DFT results

r²SCAN with HSE06 band edges gives a S_As center in InAl3As4 in #215 (an ordered alloy, with the pure elements as reservoirs) (remark: not checked against measurements) an energy of defect formation with the Fermi level at the gap centre of -0.41 eV and a defect charge state q (EF at midgap) of 1 e.

rev-vdW-DF2 with HSE06 band edges predicts that a Gd_Zn center in zinc-blende ZnS (with the pure elements as reservoirs) (remark: the guest's 4f shell is frozen; not checked against measurements) has an energy of defect formation with the Fermi level at the gap centre of -1.39 eV and a defect charge state q (EF at midgap) of 1 e.

r²SCAN with HSE06 band edges predicts that K on Cd's site in zinc-blende CdS in F-43m (with the pure elements as reservoirs) (remark: not checked against measurements) has an energy of defect formation with the Fermi level at the gap centre of 0.90 eV and a defect charge state q (EF at midgap) of -1 e.

rev-vdW-DF2 with HSE06 band edges gives Ge on Bi's site in rhombohedral Bi2Se3 in R-3m (with the pure elements as reservoirs) (remark: not checked against measurements) an energy of defect formation with the Fermi level at the gap centre of 0.56 eV and a defect charge state q (EF at midgap) of -1 e.